Simulation summary

- H_i in amorphous InGaZnO4 with a low mass density of 5.53 g/cm³, structure 7, 168 atoms per cell, EF = EC, μ = ½E(H2): HSE06 (relaxed in HSE06) (remark: a learned potential made the glass; the activation energy is too high, to judge by measurements) combined formation (lowest) and long-range migration energy, E_f + Eb, in the +1 charge state 0.34 eV
- OH-terminated amorphous SiO2 (4.1 OH nm⁻²), Cl atom (bonded to Ga; one of 3 alike) of intact adsorbed GaCl3, adsorbed at a surface density of 0.69 × 10¹⁴ per cm²: r2SCAN ΔSCF on r2SCAN+rVV10 geometries (remark: its lab check passed, but had no case like this; one small patch, and a learned potential made the glass; the surface is metastable, as it has a lower form) EB(Cl 2p3/2) (adsorbate-free surface E_vac = 0, calibrated to one experimental line) 204.68 eV
- SiCl2N(CH3)2 adsorbed on the Co/Si-terminated CoSi(100) surface: rev-vdW-DF2 net charge of the adsorbed species by Bader analysis -0.33 e, work function shift on adsorption at 1 adsorbate per 1.17 nm² -0.24 eV, highest unscaled harmonic adsorbate frequency ω_max 3051 1/cm
- CH2CC(a) → CHCC(a) + H(a) on the W(110) facet: harmonic transition-state theory on RPBE//rev-vdW-DF2 log10 k_fwd (s⁻¹) at 200 °C 4.5, log10 k_fwd (s⁻¹) at 300 °C 6.0, log10 k_fwd (s⁻¹) at 400 °C 7.1, base-10 logarithm of the per-site reverse rate constant in s⁻¹ at 300 °C and unit coverages 3.8
- isolated slab with 6 metal-atom layers built from bulk P21/c HfO2 in the (100) orientation, 2 H2O adsorbed on each surface per 27 Å² cell: HSE06 on r2SCAN+rVV10 geometries (remark: not checked against measurements) energy measured from the monoclinic (P21/c) bulk and a reservoir of free H2O at 0 K -2.7 meV per cation
- β-ZrF4(-111), reaction Zr(CO)2* + 4 F* → Zr vacancy + ZrF4(CO)2(g) at a top Zr atom (originally bonded to 6 F), 1.80 nm² cell: r2SCAN+rVV10 (remark: not checked against measurements; a state may be metastable) desorption energy of the volatile etch product 2.47 eV
- amorphous In-Ga-Zn oxide (In:Ga:Zn = 3:2:1), O atom (bonded to 2 Ga and 1 Zn; 3.35 Å from the defect) at an O vacancy holding two H (charge +2; as one H on metal and a hydroxyl; the missing O was bonded to 2 In, 1 Ga and 1 Zn; nearest metals Ga at 1.9 Å, Zn at 2.4 Å, In at 2.7 Å, In at 3.0 Å and In at 3.7 Å): LAK on r2SCAN geometries (remark: such values missed their lab check; a learned potential made the glass) ¹⁷O QCC (C_Q) 2.90 MHz
- polar orthorhombic (Pca21) ZrO2, (001) film at 0% biaxial strain, uniform polarization reversal with the polar and spacer layers swapping roles: r2SCAN+rVV10 V‡ per cation site 34.00 Å^3, theoretical energy gap (at the transition state) 4.74 eV